Simulation summary

Within ωB97X-V, an intermediate of the gas-phase ligand exchange Co(CH2CHCH2)(CO)3 + TiCl4 → CoCl(CO)3 + Ti(CH2CHCH2)Cl3 (singlet, with both the old and the new bonds) is found to have a length of the additional Co-Ti bond between the two reactants of 2.92 Å, a Mayer bond order for the additional inter-reactant Co-Ti bond of 0.30 and a sum of Hirshfeld atomic charges Σq over the fragment from reactant 1 of 0.18 e.